tetragonal FePt₂Ni (100) surface (I-4m2), 5.6 Å thick film by HISS -> net spin moment 1.27 μB/atom